First-principles data

r2SCAN predicts that the (010) surface of Pb5SnS6 (C2/m) (18.7 Å film) has a mean nearest-neighbor separation of 2.822 angstrom, a slab thickness between the outermost nuclei of 16.78 angstrom and a shortest interatomic contact of 2.641 angstrom.

PBEsol gives the (11-20) surface of Mn3Fe2Co2 (R3m, no. 160) (6.0 Å film) (remark: doubtful) a mean nearest-neighbor separation of 2.368 angstrom, a slab thickness between the outermost nuclei of 5.008 angstrom and a shortest interatomic contact of 2.330 angstrom.

HSE06 gives the (010) surface of SrCaHgP2 (Cmc21, no. 36) (8.3 Å film) a mean nearest-neighbor separation of 2.730 angstrom, a slab thickness between the outermost nuclei of 6.197 angstrom and a shortest interatomic contact of 2.506 angstrom.

r2SCAN predicts that the (110) surface of MgAg8Sn2 (C2/m, no. 12) (7.9 Å film) has a mean nearest-neighbor separation of 2.817 angstrom, a slab thickness between the outermost nuclei of 7.038 angstrom and a shortest interatomic contact of 2.716 angstrom.

r2SCAN gives the (001) surface of Rb2VSe5 (C2, no. 5) (9.8 Å film) (remark: not the ground state) a mean nearest-neighbor separation of 2.608 angstrom, a slab thickness between the outermost nuclei of 8.189 angstrom and a shortest interatomic contact of 2.222 angstrom.

r2SCAN gives the (100) surface of NbCo5 (Cmmm, no. 65) (7.1 Å film) a mean nearest-neighbor separation of 2.449 angstrom, a slab thickness between the outermost nuclei of 5.622 angstrom and a shortest interatomic contact of 2.383 angstrom.

r2SCAN predicts that the (001) surface of Ir2Rh (I41/amd) (11.4 Å film) has a mean nearest-neighbor separation of 2.654 angstrom, a slab thickness between the outermost nuclei of 9.424 angstrom and a shortest interatomic contact of 2.622 angstrom.

r2SCAN predicts that the (110) surface of AgCuIn2Bi2 (F222, no. 22) (9.7 Å film) has a mean nearest-neighbor separation of 2.777 angstrom, a slab thickness between the outermost nuclei of 9.260 angstrom and a shortest interatomic contact of 2.702 angstrom.

r2SCAN predicts that the (110) surface of plutonium (Fddd, no. 70) (10.3 Å film) has a mean nearest-neighbor separation of 2.362 angstrom, a slab thickness between the outermost nuclei of 8.883 angstrom and a shortest interatomic contact of 2.331 angstrom.

r2SCAN predicts that the (10-10) surface of TiNi2Si6 (P-3m1) (12.8 Å film) has a mean nearest-neighbor separation of 2.314 angstrom, a slab thickness between the outermost nuclei of 11.72 angstrom and a shortest interatomic contact of 2.199 angstrom.

PBEsol gives a (010) slab of MoCr (about 11 Å thick ({110} on the underlying cubic axes), with V for the outermost Cr) a mean nearest-neighbor separation of 2.547 angstrom, an out-of-plane distance between the outermost atoms of 8.595 angstrom and a shortest interatomic distance between a substituted site and the remainder of the film of 2.509 angstrom.

r2SCAN predicts that the (0001) surface of PtPd3Bi8 (R-3, no. 148) (7.8 Å film) has a mean nearest-neighbor separation of 2.820 angstrom, a slab thickness between the outermost nuclei of 7.491 angstrom and a shortest interatomic contact of 2.769 angstrom.